Calculated properties

DFT (r2SCAN) predicts that Ba2CuIrO6 [I4/m] has an ab-plane hole mass of 3.4 m_e and a hole effective mass along [001] of 18 m_e.